Relaxed structures from a DFT study of CH3OH adsorbed on Ru(10-15) precovered with 1.2 dmpd per nm²

They can include metastable forms and reference structures, such as a clean host or a free molecule. Learned potentials proposed many of the starting structures, and made any amorphous part.

A slab (C15H26ORu100), relaxed in rev-vdW-DF2 with the first 50 atoms held:
142
Lattice="14.2115 0 0 -6.4626 11.9131 0 0 0 25" pbc="T T F"
Ru 7.378 0.919 6
Ru 6.086 3.301 6
Ru 4.793 5.684 6
Ru 3.501 8.067 6
Ru 2.208 10.449 6
Ru 0.273 0.148 6.134
Ru -1.02 2.53 6.134
Ru -2.312 4.913 6.134
Ru -3.605 7.296 6.134
Ru -4.897 9.678 6.134
Ru 4.793 1.058 6.803
Ru 3.501 3.441 6.803
Ru 2.208 5.824 6.803
Ru 0.916 8.206 6.803
Ru -0.377 10.589 6.803
Ru 11.899 0.287 6.937
Ru 10.607 2.67 6.937
Ru 9.314 5.053 6.937
Ru 8.022 7.435 6.937
Ru 6.729 9.818 6.937
Ru 2.208 1.198 7.607
Ru 0.916 3.581 7.607
Ru -0.377 5.963 7.607
Ru -1.669 8.346 7.607
Ru -2.962 10.729 7.607
Ru 9.314 0.427 7.741
Ru 8.022 2.81 7.741
Ru 6.729 5.192 7.741
Ru 5.437 7.575 7.741
Ru 4.144 9.957 7.741
Ru -0.377 1.338 8.411
Ru -1.669 3.72 8.411
Ru -2.962 6.103 8.411
Ru -4.254 8.485 8.411
Ru -5.547 10.868 8.411
Ru 6.729 0.567 8.544
Ru 5.437 2.949 8.544
Ru 4.144 5.332 8.544
Ru 2.852 7.714 8.544
Ru 1.559 10.097 8.544
Ru 11.25 1.477 9.214
Ru 9.957 3.86 9.214
Ru 8.665 6.242 9.214
Ru 7.372 8.625 9.214
Ru 6.08 11.008 9.214
Ru 4.144 0.706 9.348
Ru 2.852 3.089 9.348
Ru 1.559 5.471 9.348
Ru 0.267 7.854 9.348
Ru -1.026 10.237 9.348
Ru 8.671 1.616 10.021
Ru 7.379 4.004 10.018
Ru 6.082 6.39 10.021
Ru 4.793 8.767 10.018
Ru 3.499 11.153 10.016
Ru 1.563 0.847 10.12
Ru 0.272 3.226 10.119
Ru -1.018 5.616 10.117
Ru -2.308 7.994 10.117
Ru -3.608 10.381 10.118
Ru 6.077 1.764 10.772
Ru 4.792 4.135 10.772
Ru 3.493 6.519 10.795
Ru 2.203 8.905 10.792
Ru 0.907 11.29 10.795
Ru 11.886 3.359 10.938
Ru 10.592 5.745 10.934
Ru 9.296 8.132 10.94
Ru 13.184 0.969 10.969
Ru 8.003 10.518 10.96
Ru 3.479 1.889 11.633
Ru 2.171 4.268 11.619
Ru -1.703 11.408 11.62
Ru 10.577 1.115 11.73
Ru 9.275 3.496 11.716
Ru 7.988 5.87 11.717
Ru 0.899 6.649 11.655
Ru 6.701 8.26 11.733
Ru -0.4 9.043 11.656
Ru 5.409 10.647 11.715
Ru 0.863 2.011 12.348
Ru -0.388 4.408 12.317
Ru -1.665 6.807 12.318
Ru -2.982 9.185 12.316
Ru -4.303 11.545 12.345
Ru 7.986 1.242 12.467
Ru 6.71 3.64 12.457
Ru 5.393 6.019 12.466
Ru 4.088 8.381 12.484
Ru 2.788 10.771 12.48
Ru 12.582 2.231 13.116
Ru 11.328 4.58 13.142
Ru 10.016 6.997 13.144
Ru 8.729 9.331 13.108
Ru 7.419 11.73 13.137
Ru 1.605 8.58 13.23
Ru 5.463 1.406 13.292
Ru 4.159 3.811 13.29
Ru 2.878 6.204 13.263
Ru 0.308 10.941 13.264
H 5.852 10.087 14.313
O 6.346 10.765 14.851
C 11.388 3.399 14.996
C 9.04 7.682 14.998
H 11.082 0.04 15.051
H 8.147 7.065 15.142
C 5.662 0.27 15.154
H 10.392 2.973 15.16
C 3.315 4.587 15.157
H 9.493 5.145 15.206
C 10.454 5.673 15.161
C 4.718 2.553 15.305
H 12.209 2.72 15.321
H 7.63 3.02 15.34
H 2.416 3.987 15.341
H 6.692 4.743 15.334
C -2.59 4.811 15.26
H -0.842 6.133 15.3
C -3.858 7.119 15.267
H -1.806 7.891 15.303
H 8.895 8.733 15.334
H -1.792 11.754 15.341
C 5.887 1.69 15.382
H 3.758 2.031 15.407
C 4.629 4.004 15.382
H 3.2 5.643 15.485
H 0.023 11.512 15.482
H -0.512 4.431 15.633
H 7.983 1.32 15.66
H 5.46 5.963 15.664
H -3.068 9.075 15.659
C 5.396 11.482 15.677
C -1.242 5.239 15.793
C -2.773 8.024 15.804
C 7.256 2.125 15.853
C 5.741 4.915 15.851
H 12.428 0.333 16.218
H 4.937 10.78 16.389
H 7.244 2.327 16.94
H 5.908 4.791 16.937
H -1.305 5.44 16.878
H -2.629 7.851 16.885

A slab (C15H26ORu100), relaxed in rev-vdW-DF2 with the first 50 atoms held:
142
Lattice="14.2115 0 0 -6.4626 11.9131 0 0 0 25" pbc="T T F"
Ru 7.378 0.919 6
Ru 6.086 3.301 6
Ru 4.793 5.684 6
Ru 3.501 8.067 6
Ru 2.208 10.449 6
Ru 0.273 0.148 6.134
Ru -1.02 2.53 6.134
Ru -2.312 4.913 6.134
Ru -3.605 7.296 6.134
Ru -4.897 9.678 6.134
Ru 4.793 1.058 6.803
Ru 3.501 3.441 6.803
Ru 2.208 5.824 6.803
Ru 0.916 8.206 6.803
Ru -0.377 10.589 6.803
Ru 11.899 0.287 6.937
Ru 10.607 2.67 6.937
Ru 9.314 5.053 6.937
Ru 8.022 7.435 6.937
Ru 6.729 9.818 6.937
Ru 2.208 1.198 7.607
Ru 0.916 3.581 7.607
Ru -0.377 5.963 7.607
Ru -1.669 8.346 7.607
Ru -2.962 10.729 7.607
Ru 9.314 0.427 7.741
Ru 8.022 2.81 7.741
Ru 6.729 5.192 7.741
Ru 5.437 7.575 7.741
Ru 4.144 9.957 7.741
Ru -0.377 1.338 8.411
Ru -1.669 3.72 8.411
Ru -2.962 6.103 8.411
Ru -4.254 8.485 8.411
Ru -5.547 10.868 8.411
Ru 6.729 0.567 8.544
Ru 5.437 2.949 8.544
Ru 4.144 5.332 8.544
Ru 2.852 7.714 8.544
Ru 1.559 10.097 8.544
Ru 11.25 1.477 9.214
Ru 9.957 3.86 9.214
Ru 8.665 6.242 9.214
Ru 7.372 8.625 9.214
Ru 6.08 11.008 9.214
Ru 4.144 0.706 9.348
Ru 2.852 3.089 9.348
Ru 1.559 5.471 9.348
Ru 0.267 7.854 9.348
Ru -1.026 10.237 9.348
Ru 8.667 1.617 10.021
Ru 7.382 4.004 10.02
Ru 6.08 6.388 10.018
Ru 4.792 8.77 10.015
Ru 3.502 11.148 10.016
Ru 1.564 0.85 10.121
Ru 0.268 3.227 10.119
Ru -1.016 5.613 10.121
Ru -2.311 7.997 10.118
Ru -3.607 10.376 10.116
Ru 6.076 1.765 10.771
Ru 4.789 4.138 10.772
Ru 3.492 6.521 10.796
Ru 2.204 8.903 10.794
Ru 0.908 11.288 10.795
Ru 10.596 5.745 10.939
Ru 9.297 8.13 10.932
Ru 8.006 10.516 10.938
Ru 13.173 0.989 10.968
Ru 11.887 3.353 10.957
Ru 3.479 1.889 11.634
Ru 2.17 4.267 11.62
Ru -1.701 11.411 11.618
Ru 10.577 1.109 11.717
Ru 9.28 3.495 11.73
Ru 7.984 5.878 11.715
Ru 0.894 6.649 11.658
Ru 6.698 8.256 11.718
Ru -0.401 9.041 11.657
Ru 5.413 10.643 11.727
Ru 0.862 2.014 12.348
Ru -0.43 4.396 12.348
Ru -1.679 6.789 12.32
Ru -2.96 9.187 12.319
Ru -4.271 11.569 12.318
Ru 7.992 1.244 12.469
Ru 6.71 3.638 12.456
Ru 5.395 6.019 12.466
Ru 4.085 8.379 12.48
Ru 2.788 10.773 12.48
Ru 12.587 2.205 13.134
Ru 11.283 4.61 13.106
Ru 10.028 6.961 13.143
Ru 8.716 9.377 13.14
Ru 7.432 11.71 13.116
Ru 1.604 8.582 13.232
Ru 5.468 1.413 13.298
Ru 4.16 3.813 13.291
Ru 2.875 6.205 13.259
Ru 0.308 10.942 13.262
H 10.355 1.763 14.277
O 11.175 1.841 14.841
C 10.07 5.75 14.989
C 7.7 10.027 14.976
H 9.069 5.325 15.124
H 6.798 9.417 15.096
H 4.769 11.664 15.079
C 5.699 0.296 15.166
C 3.324 4.597 15.159
H 8.157 7.48 15.169
C 9.115 8.014 15.153
C 4.739 2.57 15.31
H 7.669 3.042 15.322
H 2.428 3.996 15.348
H 6.704 4.756 15.327
H 10.877 5.066 15.333
C 10.286 7.16 15.27
H -2.162 8.464 15.306
C 9.005 9.459 15.268
H 7.56 11.08 15.314
C 5.917 1.718 15.382
H 3.784 2.042 15.424
C 4.641 4.02 15.38
H -3.153 10.18 15.38
H -1.749 11.782 15.376
H 3.207 5.653 15.483
H 0.068 11.544 15.486
H 5.473 5.983 15.64
C 11.27 0.669 15.687
H 8.003 1.347 15.683
H -1.859 6.774 15.706
H -4.399 11.408 15.657
C 5.752 4.936 15.841
C -2.585 7.592 15.821
C -4.134 10.355 15.838
C 7.283 2.162 15.852
H 12.228 0.739 16.214
H 10.443 0.68 16.414
H 7.264 2.388 16.933
H 5.918 4.825 16.928
H -2.67 7.832 16.896
H -4.037 10.201 16.928

A slab (C15H26ORu100), relaxed in rev-vdW-DF2 with the first 50 atoms held:
142
Lattice="14.2115 0 0 -6.4626 11.9131 0 0 0 25" pbc="T T F"
Ru 7.378 0.919 6
Ru 6.086 3.301 6
Ru 4.793 5.684 6
Ru 3.501 8.067 6
Ru 2.208 10.449 6
Ru 0.273 0.148 6.134
Ru -1.02 2.53 6.134
Ru -2.312 4.913 6.134
Ru -3.605 7.296 6.134
Ru -4.897 9.678 6.134
Ru 4.793 1.058 6.803
Ru 3.501 3.441 6.803
Ru 2.208 5.824 6.803
Ru 0.916 8.206 6.803
Ru -0.377 10.589 6.803
Ru 11.899 0.287 6.937
Ru 10.607 2.67 6.937
Ru 9.314 5.053 6.937
Ru 8.022 7.435 6.937
Ru 6.729 9.818 6.937
Ru 2.208 1.198 7.607
Ru 0.916 3.581 7.607
Ru -0.377 5.963 7.607
Ru -1.669 8.346 7.607
Ru -2.962 10.729 7.607
Ru 9.314 0.427 7.741
Ru 8.022 2.81 7.741
Ru 6.729 5.192 7.741
Ru 5.437 7.575 7.741
Ru 4.144 9.957 7.741
Ru -0.377 1.338 8.411
Ru -1.669 3.72 8.411
Ru -2.962 6.103 8.411
Ru -4.254 8.485 8.411
Ru -5.547 10.868 8.411
Ru 6.729 0.567 8.544
Ru 5.437 2.949 8.544
Ru 4.144 5.332 8.544
Ru 2.852 7.714 8.544
Ru 1.559 10.097 8.544
Ru 11.25 1.477 9.214
Ru 9.957 3.86 9.214
Ru 8.665 6.242 9.214
Ru 7.372 8.625 9.214
Ru 6.08 11.008 9.214
Ru 4.144 0.706 9.348
Ru 2.852 3.089 9.348
Ru 1.559 5.471 9.348
Ru 0.267 7.854 9.348
Ru -1.026 10.237 9.348
Ru 8.667 1.617 10.021
Ru 7.382 4.004 10.02
Ru 6.08 6.388 10.018
Ru 4.792 8.77 10.015
Ru 3.502 11.148 10.016
Ru 1.565 0.85 10.121
Ru 0.268 3.227 10.119
Ru -1.016 5.613 10.121
Ru -2.31 7.997 10.118
Ru -3.606 10.376 10.116
Ru 6.076 1.765 10.772
Ru 4.79 4.139 10.772
Ru 3.492 6.521 10.796
Ru 2.204 8.903 10.794
Ru 0.908 11.288 10.795
Ru 10.596 5.745 10.939
Ru 9.296 8.129 10.932
Ru 8.007 10.515 10.939
Ru 13.173 0.989 10.968
Ru 11.887 3.353 10.958
Ru 3.48 1.889 11.635
Ru 2.17 4.267 11.619
Ru -1.7 11.412 11.619
Ru 10.577 1.11 11.717
Ru 9.28 3.495 11.73
Ru 7.984 5.878 11.715
Ru 0.893 6.649 11.658
Ru 6.698 8.257 11.718
Ru -0.4 9.041 11.657
Ru 5.414 10.643 11.728
Ru 0.862 2.014 12.347
Ru -0.431 4.396 12.348
Ru -1.679 6.789 12.32
Ru -2.96 9.187 12.319
Ru -4.269 11.57 12.318
Ru 7.992 1.245 12.469
Ru 6.71 3.638 12.456
Ru 5.394 6.019 12.467
Ru 4.085 8.379 12.481
Ru 2.788 10.773 12.48
Ru 12.588 2.204 13.134
Ru 11.283 4.609 13.106
Ru 10.029 6.96 13.143
Ru 8.718 9.378 13.141
Ru 7.435 11.711 13.116
Ru 1.604 8.583 13.232
Ru 5.469 1.416 13.3
Ru 4.158 3.814 13.29
Ru 2.873 6.206 13.259
Ru 0.309 10.944 13.263
H 10.363 1.748 14.282
O 11.183 1.828 14.845
C 10.065 5.75 14.987
C 7.727 10.043 14.986
H 9.062 5.332 15.122
H 6.824 9.439 15.121
H 4.792 11.65 15.074
C 5.724 0.313 15.175
C 3.299 4.586 15.151
H 8.167 7.495 15.18
C 9.129 8.02 15.155
C 4.736 2.577 15.31
H 7.653 3.09 15.299
H 2.407 3.974 15.328
H 6.672 4.799 15.346
H 10.867 5.058 15.329
C 10.294 7.157 15.269
H -2.144 8.448 15.31
C 9.032 9.466 15.266
H -3.121 10.174 15.345
H 7.6 11.098 15.321
C 5.924 1.74 15.381
H 3.788 2.037 15.425
C 4.621 4.026 15.383
H -1.715 11.788 15.399
H 3.164 5.64 15.477
H 0.106 11.576 15.491
H -4.353 11.411 15.638
C 11.286 0.654 15.686
H 8.02 1.405 15.671
H 5.417 5.999 15.664
H -1.854 6.753 15.702
C 7.286 2.209 15.839
C -2.574 7.577 15.821
C -4.093 10.356 15.818
C 5.714 4.956 15.856
H 12.245 0.727 16.213
H 10.46 0.656 16.413
H 7.271 2.443 16.918
H 5.876 4.838 16.943
H -2.656 7.812 16.897
H -3.981 10.204 16.907

A slab (C15H26ORu100), relaxed in rev-vdW-DF2 with the first 50 atoms held:
142
Lattice="14.2115 0 0 -6.4626 11.9131 0 0 0 25" pbc="T T F"
Ru 7.378 0.919 6
Ru 6.086 3.301 6
Ru 4.793 5.684 6
Ru 3.501 8.067 6
Ru 2.208 10.449 6
Ru 0.273 0.148 6.134
Ru -1.02 2.53 6.134
Ru -2.312 4.913 6.134
Ru -3.605 7.296 6.134
Ru -4.897 9.678 6.134
Ru 4.793 1.058 6.803
Ru 3.501 3.441 6.803
Ru 2.208 5.824 6.803
Ru 0.916 8.206 6.803
Ru -0.377 10.589 6.803
Ru 11.899 0.287 6.937
Ru 10.607 2.67 6.937
Ru 9.314 5.053 6.937
Ru 8.022 7.435 6.937
Ru 6.729 9.818 6.937
Ru 2.208 1.198 7.607
Ru 0.916 3.581 7.607
Ru -0.377 5.963 7.607
Ru -1.669 8.346 7.607
Ru -2.962 10.729 7.607
Ru 9.314 0.427 7.741
Ru 8.022 2.81 7.741
Ru 6.729 5.192 7.741
Ru 5.437 7.575 7.741
Ru 4.144 9.957 7.741
Ru -0.377 1.338 8.411
Ru -1.669 3.72 8.411
Ru -2.962 6.103 8.411
Ru -4.254 8.485 8.411
Ru -5.547 10.868 8.411
Ru 6.729 0.567 8.544
Ru 5.437 2.949 8.544
Ru 4.144 5.332 8.544
Ru 2.852 7.714 8.544
Ru 1.559 10.097 8.544
Ru 11.25 1.477 9.214
Ru 9.957 3.86 9.214
Ru 8.665 6.242 9.214
Ru 7.372 8.625 9.214
Ru 6.08 11.008 9.214
Ru 4.144 0.706 9.348
Ru 2.852 3.089 9.348
Ru 1.559 5.471 9.348
Ru 0.267 7.854 9.348
Ru -1.026 10.237 9.348
Ru 8.668 1.624 10.024
Ru 7.379 4.003 10.015
Ru 6.083 6.384 10.013
Ru 4.793 8.765 10.021
Ru 3.505 11.152 10.023
Ru 1.565 0.851 10.121
Ru 0.275 3.23 10.121
Ru -1.022 5.612 10.116
Ru -2.314 7.998 10.117
Ru -3.607 10.375 10.116
Ru 6.077 1.759 10.796
Ru 4.785 4.141 10.796
Ru 3.493 6.521 10.796
Ru 2.202 8.909 10.773
Ru 0.913 11.285 10.774
Ru 10.594 5.746 10.94
Ru 9.3 8.128 10.934
Ru 8.006 10.512 10.936
Ru 13.175 0.994 10.961
Ru 11.887 3.36 10.951
Ru 0.88 6.641 11.619
Ru -0.396 9.036 11.63
Ru -1.706 11.417 11.617
Ru 10.572 1.108 11.733
Ru 3.479 1.884 11.656
Ru 9.284 3.496 11.731
Ru 2.185 4.273 11.657
Ru 7.992 5.882 11.714
Ru 6.698 8.255 11.717
Ru 5.403 10.641 11.731
Ru -0.426 4.397 12.344
Ru -1.681 6.793 12.317
Ru -2.957 9.193 12.318
Ru -4.278 11.567 12.321
Ru 0.864 2.012 12.352
Ru 7.985 1.255 12.469
Ru 6.671 3.612 12.481
Ru 5.373 6.007 12.482
Ru 4.104 8.39 12.467
Ru 2.833 10.79 12.458
Ru 12.592 2.216 13.12
Ru 11.286 4.609 13.102
Ru 10.028 6.962 13.145
Ru 8.714 9.376 13.14
Ru 7.423 11.71 13.111
Ru 4.191 3.812 13.23
Ru 5.464 1.44 13.262
Ru 2.891 6.177 13.257
Ru 1.584 8.549 13.298
Ru 0.282 10.956 13.299
H 10.529 1.745 14.549
O 11.375 2.023 14.981
C 10.022 5.732 14.982
C 7.686 10.03 14.972
H 9.016 5.309 15.079
H 8.117 7.479 15.144
C 9.081 8.003 15.148
H 6.78 9.426 15.086
C 1.736 7.408 15.157
C -0.524 11.779 15.163
H 10.818 5.041 15.334
H 0.735 6.994 15.322
C 10.24 7.137 15.278
H -2.214 8.432 15.336
C 8.983 9.448 15.271
C 0.832 9.705 15.311
H 3.79 10.065 15.324
H 7.557 11.082 15.313
C 1.986 8.821 15.395
H -0.134 9.2 15.421
H -3.177 10.165 15.373
H -1.436 11.219 15.387
C 0.772 11.156 15.384
H 2.856 11.782 15.363
H 5.868 0.93 15.478
H 2.541 6.717 15.485
H 11.758 0.063 15.643
H 8.145 1.172 15.624
H -1.914 6.737 15.739
H -4.409 11.391 15.685
H 4.053 8.38 15.768
C -4.151 10.334 15.848
C 8.37 0.118 15.853
C -2.637 7.559 15.85
C 3.359 9.226 15.885
C 11.74 1.094 16.027
H 12.744 1.381 16.362
H 8.505 0.022 16.946
H 11.028 1.183 16.861
H -2.73 7.8 16.924
H -4.043 10.162 16.934
H 3.325 9.499 16.955
